Computed values

Q: What does r²SCAN+rVV10 give for a free-standing (101) film of 6 cation layers cut from tetragonal (P42/nmc) HfO2 (indexed on a 3.6 × 3.6 × 5.2 Å cell, bare, doped with 1 Ce for Hf per 45 Å² cell, dopants in the second cation layer) (remark: this method missed its lab check; the doped film is only metastable)?
A: The segregation energy from the film's middle (negative if favorable) is -0.011 eV per Ce.